Simulation summary

Formula  Space group  Theory  EF − EV at the p-type doping limit [eV]  n-type Fermi-level pinning position below the conduction band edge [eV]
triclinic RuMo₂Te₄  No. 2  the study of doping limits (r²SCAN+rVV10, against HSE06's band edges)  -0.65  -0.06